Simulation summary

Compound & Space group & Functional & Result \\
\hline
Zr-Pd-Sn compound ZrPd$_6$Sn & P4/mmm & DFT (r2SCAN) & states at Fermi level with spin-orbit coupling 0.21 per eV per atom \\
Co-Ir compound Co$_2$Ir & Pnma & DFT (r2SCAN) & states at Fermi level with spin-orbit coupling 0.90 per eV per atom; cohesive energy with spin-orbit coupling 5.17 eV/atom \\
thorium cobalt silicide (ThCoSi$_3$) & I4mm & DFT (r2SCAN) & states at Fermi level with spin-orbit coupling 0.30 per eV per atom \\
Sr-Pt-Al compound SrPtAl & P2$_1$3 & DFT (r2SCAN) & states at Fermi level with spin-orbit coupling 0.42 per eV per atom \\
La$_6$SbAs$_3$Se$_2$ & C2/m & r2SCAN+rVV10 & states at Fermi level with spin-orbit coupling 0.32 per eV per atom \\
Ca-Bi compound Ca$_2$Bi$_3$ & Immm & r2SCAN+rVV10 & states at Fermi level with spin-orbit coupling 0.47 per eV per atom \\
Ca-Pt-Ga compound Ca$_2$Pt$_9$Ga$_6$ & P6/mmm & DFT (r2SCAN) & states at Fermi level with spin-orbit coupling 0.35 per eV per atom \\
Am-Pd-Cu compound Am$_4$Pd$_3$Cu & Pmm2 & DFT (r2SCAN) & states at Fermi level with spin-orbit coupling 1.09 per eV per atom \\
Ti-Mn-Pt compound Ti$_4$MnPt$_5$ & Pmmm & DFT (r2SCAN) & states at Fermi level with spin-orbit coupling 0.61 per eV per atom; cohesive energy with spin-orbit coupling 5.68 eV/atom \\
platinum zinc antimonide (PtZnSb) & F$\bar{4}$3m & DFT (r2SCAN) & states at Fermi level with spin-orbit coupling 0.31 per eV per atom \\
La-Pt-Bi compound La$_3$PtBi & Pnma & r2SCAN+rVV10 & states at Fermi level with spin-orbit coupling 0.77 per eV per atom \\
titanium cobalt antimonide (Ti$_5$CoSb$_3$) & P6$_3$/mcm & DFT (r2SCAN) & states at Fermi level with spin-orbit coupling 0.55 per eV per atom \\
zirconium tantalum boride (ZrTa$_3$B$_4$) & Pmm2 & DFT (r2SCAN) & states at Fermi level with spin-orbit coupling 0.21 per eV per atom; cohesive energy with spin-orbit coupling 7.45 eV/atom \\
Pd2SnSb & Pbcm & DFT (r2SCAN) & states at Fermi level with spin-orbit coupling 0.40 per eV per atom \\
CaMg$_2$PtAl$_3$Ge$_2$ & Amm2 & DFT (r2SCAN) & states at Fermi level with spin-orbit coupling 0.25 per eV per atom \\
In-Ga-Sn compound In$_{12}$GaSn$_3$ & P4/mmm & DFT (r2SCAN) & states at Fermi level with spin-orbit coupling 0.45 per eV per atom \\
Sc-Mg-Ir compound ScMg$_2$Ir$_2$ & Cmmm & DFT (r2SCAN) & states at Fermi level with spin-orbit coupling 0.31 per eV per atom; cohesive energy with spin-orbit coupling 4.61 eV/atom \\
Ni-Pt compound NiPt & P2/m & DFT (r2SCAN) & states at Fermi level with spin-orbit coupling 0.75 per eV per atom; cohesive energy with spin-orbit coupling 4.95 eV/atom \\
Zr2Ni4GaSb & P-3m1 & DFT (r2SCAN) & states at Fermi level with spin-orbit coupling 0.55 per eV per atom \\
Pd-Au-Sn compound PdAu$_2$Sn$_2$ & C2/c & DFT (r2SCAN) & states at Fermi level with spin-orbit coupling 0.32 per eV per atom \\
Zr5Sn3Si & P63/mcm & DFT (r2SCAN) & states at Fermi level with spin-orbit coupling 0.52 per eV per atom \\
Ca-Sc-Au compound CaSc$_5$Au$_6$ & Immm & DFT (r2SCAN) & states at Fermi level with spin-orbit coupling 0.64 per eV per atom \\
RaHg4F12 & Im-3m & DFT (r2SCAN) & states at Fermi level with spin-orbit coupling 0.29 per eV per atom \\
Ag-Sn compound Ag$_3$Sn$_4$ & C2/m & DFT (r2SCAN) & states at Fermi level with spin-orbit coupling 0.36 per eV per atom \\